Calculated properties

Formula; Case; Method; Remark; Result
indium zinc oxide (amorphous, 5 In per 1 Zn); "In atom (bonded to 5 O and 1 H; to 6 O without the defect; 1.99 Å from the defect) at an O vacancy holding one H (charge +1; as H on metal; the missing O was bonded to 4 In and 1 Zn; nearest metals Zn at 1.9 Å, In at 2.4 Å, In at 2.6 Å, In at 2.8 Å and In at 2.8 Å)"; HSE06 on r2SCAN geometries; "such values missed their lab check, which had only other elements; a learned potential made the glass"; QCC C_Q for In-115 210 MHz
amorphous mixed oxide of indium, gallium and zinc in the atomic proportions 3:1:2; "In atom (bonded to 5 O; 2.97 Å from the defect) at interstitial H (charge -1; as H on metal; nearest metals In at 1.7 Å, Ga at 2.9 Å, In at 3.0 Å, In at 3.4 Å and In at 3.4 Å)"; DFT (r2SCAN); "such values missed their lab check, which had only other elements; a learned potential made the glass; usually not the lowest form at this charge"; "QCC C_Q for In-115 -211 MHz; quadrupole asymmetry parameter η 0.48"
amorphous In2O3; "In atom (bonded to 5 O; to 4 O without the defect; 2.64 Å from the defect) at interstitial H (charge -1; as a hydroxyl; nearest metals In at 2.6 Å, In at 2.7 Å, In at 2.8 Å, In at 2.8 Å and In at 3.1 Å)"; HSE06 on r2SCAN geometries; "such values missed their lab check, which had only other elements; a learned potential made the glass; it may ionize in a larger cell; metals trap two of the electrons, and in HSE06 such forms are almost never as stable as charge +1; includes a lasting rearrangement of the glass; the sign means little, as η is near 1"; QCC C_Q for In-115 195 MHz
am-InGaZnO₄; "In atom (neighbours O at 2.01, 2.11, 2.16 and 2.30 Å; H at 1.75 Å; nearest metal Ga at 3.01 Å; 1.75 Å from the defect) at an O vacancy holding one H (charge -1; as H on metal; the missing O was bonded to 3 In and 1 Zn; nearest metals Zn at 1.6 Å, In at 2.0 Å, In at 2.3 Å, In at 2.5 Å and Ga at 3.6 Å)"; HSE06 on r2SCAN geometries; "such values missed their lab check, which had only other elements; a learned potential made the glass; metals trap two of the electrons, and in HSE06 such forms are almost never as stable as charge +1"; "QCC C_Q for In-115 -294 MHz; quadrupole asymmetry parameter η 0.42"
amorphous mixed oxide of indium, gallium and zinc in the atomic proportions 5:1:3; "In atom (bonded to 6 O; 3.04 Å from the defect) at an O vacancy holding two H (charge +2; as one H on metal and a hydroxyl; the missing O was bonded to 3 In and 1 Zn; nearest metals In at 2.1 Å, In at 2.1 Å, In at 2.6 Å, Zn at 2.7 Å and In at 3.6 Å)"; HSE06 on r2SCAN geometries; "such values missed their lab check, which had only other elements; a learned potential made the glass; includes a lasting rearrangement of the glass"; QCC C_Q for In-115 -245 MHz
indium zinc oxide (amorphous, 1 In per 5 Zn); "In atom (bonded to 5 O; 2.97 Å from the defect) at interstitial H (charge -1; as H on metal; nearest metals Zn at 1.7 Å, Zn at 1.7 Å, In at 2.7 Å, In at 3.0 Å and Zn at 3.0 Å)"; LAK on r2SCAN geometries; "such values missed their lab check, which had only other elements; a learned potential made the glass; usually not the lowest form at this charge"; QCC C_Q for In-115 242 MHz
amorphous In-Zn oxide (In:Zn = 1:2); "In atom (bonded to 6 O; 2.73 Å from the defect) at interstitial H (charge -1; as a hydroxyl; nearest metals Zn at 2.5 Å, Zn at 2.5 Å, Zn at 2.6 Å, Zn at 2.6 Å and In at 2.7 Å)"; HSE06 on r2SCAN geometries; "such values missed their lab check, which had only other elements; a learned potential made the glass; it may ionize in a larger cell; metals trap two of the electrons, and in HSE06 such forms are almost never as stable as charge +1; the sign means little, as η is near 1"; QCC C_Q for In-115 -171 MHz
amorphous mixed oxide of indium, gallium and zinc in the atomic proportions 1:2:1; "In atom (bonded to 5 O; 3.99 Å from the defect) at interstitial H (charge -1; as a hydroxyl; nearest metals In at 2.6 Å, Ga at 2.6 Å, In at 2.6 Å, Ga at 2.9 Å and Ga at 3.3 Å)"; LAK on r2SCAN geometries; "such values missed their lab check, which had only other elements; a learned potential made the glass; metals trap two of the electrons, and in HSE06 such forms are almost never as stable as charge +1; includes a lasting rearrangement of the glass"; QCC C_Q for In-115 -158 MHz
amorphous mixed oxide of indium, gallium and zinc in the atomic proportions 1:1:4; "In atom (neighbours O at 2.16, 2.18, 2.21, 2.26, 2.35 and 2.39 Å; nearest metal Ga at 3.12 Å; 2.72 Å from the defect) at interstitial H (charge +1; as a hydroxyl; nearest metals Zn at 2.5 Å, Zn at 2.5 Å, In at 2.6 Å, Zn at 2.7 Å and In at 2.7 Å)"; DFT (r2SCAN); "such values missed their lab check, which had only other elements; a learned potential made the glass; includes a lasting rearrangement of the glass"; "QCC C_Q for In-115 233 MHz; quadrupole asymmetry parameter η 0.06"
indium gallium oxide (amorphous, 3 In per 1 Ga); "In atom (bonded to 6 O; 2.74 Å from the defect) at interstitial H (charge -1; as a hydroxyl; nearest metals In at 2.5 Å, In at 2.7 Å, In at 2.7 Å, In at 2.7 Å and In at 2.8 Å)"; LAK on r2SCAN geometries; "such values missed their lab check, which had only other elements; a learned potential made the glass; it may ionize in a larger cell; metals trap two of the electrons, and in HSE06 such forms are almost never as stable as charge +1"; QCC C_Q for In-115 -357 MHz
amorphous mixed oxide of indium, gallium and zinc in the atomic proportions 3:1:1; "In atom (bonded to 6 O; to 5 O without the defect; 2.61 Å from the defect) at interstitial H (charge +1; as a hydroxyl; nearest metals In at 2.6 Å, In at 2.6 Å, In at 3.0 Å, Ga at 3.2 Å and In at 3.8 Å)"; DFT (r2SCAN); "such values missed their lab check, which had only other elements; a learned potential made the glass; the sign means little, as η is near 1"; "QCC C_Q for In-115 291 MHz; quadrupole asymmetry parameter η 0.95"
amorphous mixed oxide of indium, gallium and zinc in the atomic proportions 4:2:3; In atom (bonded to 6 O at 2.11 to 2.34 Å), non-defective cell, melt-quench realization 4; DFT (r2SCAN); "such values missed their lab check, which had only other elements; a learned potential made the glass"; "QCC C_Q for In-115 93 MHz; quadrupole asymmetry parameter η 0.54"